orthorhombic IrWNb6 in Amm2, vanadium replacing niobium (site 1 of 4), 1 in 24 by r2SCAN -> substitution energy 0.17 eV
Hf4ZnInC2 in P-6m2, (11-20) surface, 8.2 Å film by PBEsol -> density of states within about 0.2 eV of the Fermi level 0.660 states/eV per atom